First-principles data

Compound; Case; Functional; Remark; Shortest nonbonded distance from Mo of the adsorbed species to H of the substrate surface [Å]; Largest Mo-Cl bond length change, adsorbed minus free molecule [Å]; Largest Mo-O bond length change, adsorbed minus free molecule [Å]
MoO₂Cl₂ adsorption complex on Si₀.₅Ge₀.₅(100)-(2x1) at an hydrogen coverage of one atom per dimer atom; coverage 0.82 × 10¹⁴ cm⁻², molecular state; r2SCAN+rVV10; "one random arrangement of the alloy; at best metastable, as a reacted form is lower in r2SCAN+rVV10"; 2.58; 0.016; 0.011